Formula & Space group & System & Method & Calculated energy gap [eV] \\
\hline
NNb₂Zr (101) surface & No. 129 & thickness t = 9.4 Å & r2SCAN meta-GGA & 0.00 \\
Mg3La2Zn3 & R3m & - & HSE06 hybrid DFT & 0.00 \\
BaCaLaNbO6 & Cm & - & HSE06 hybrid DFT & 4.98 \\
MgYRh & P-62m & - & HSE06 hybrid DFT & 0.00 \\
F₁₂NiV₂ & No. 2 & 2D sheet, thickness of 2 layers & r2SCAN+rVV10 & 1.45 \\
Fe₂Ni₆Pd (001) surface & No. 12 & thickness t = 21.4 Å & HSE06 hybrid DFT & 0.00 \\
Cd₃Se₂Te₃Zn₂ & No. 160 & - & HSE06 hybrid DFT & 1.20 \\
Br₂Cl₂MgRb₂ (100) surface & No. 139 & thickness t = 12.5 Å & HSEsol & 4.83 \\
In₃Ni₅ & No. 65 & - & HSE03 & 0.00 \\
Cs2MnSnTe4 & Fddd & (001) surface, 19.0 Å film & HSE06 hybrid DFT & 1.53 \\
AlGa₂N₃Zr₆ & No. 12 & - & HSEsol & 0.00 \\
Ir₂V (101) surface & No. 141 & thickness t = 11.2 Å & vdW-DF2 & 0.00 \\
FeCu2Ga3 & P4/mmm & - & HSE06 hybrid DFT & 0.00 \\
As₃Cl₃SSe₂ & No. 146 & - & HSE06+D3(BJ) & 1.76 \\
MoS₄Se₄W₃ & No. 6 & - & B3PW91 & 1.98 \\
CNbSnV (112̄0) surface & No. 187 & thickness t = 4.7 Å & r2SCAN meta-GGA & 0.00 \\